{"formula": "gas-phase dissociative ionization e⁻ + SnMe3F → SnMe2F + CH3⁺ + 2 e⁻", "xc": "PBE0-D3(BJ)//ωB97X-D3(BJ)", "remark": "not checked against measurements", "thermochemical threshold energy at 0 K [eV]": 12.86}
{"formula": "gas-phase EI fragmentation ZrHCl + e⁻ → [ZrH]⁺ + Cl + 2e⁻", "xc": "ωB97M-V//ωB97X-D3(BJ)", "remark": "not checked against measurements", "thermochemical threshold energy at 0 K [eV]": 11.69}
{"formula": "gas-phase dissociative electron attachment e⁻ + Ti(C5Me5)(OMe)2 → Ti(C5Me5)(OMe)⁻ + OCH3", "xc": "ωB97M-V//ωB97X-D3(BJ)", "remark": "not checked against measurements; a ground state's spin is unsure", "thermochemical threshold energy at 0 K [eV]": 4.32}
{"formula": "gas-phase EI fragmentation RhOI + e⁻ → [RhI]⁺ + O + 2e⁻", "xc": "r2SCAN-D4//ωB97X-D3(BJ)", "remark": "not checked against measurements; includes a large, rough spin-orbit shift; a ground state's spin is unsure", "thermochemical threshold energy at 0 K [eV]": 12.37}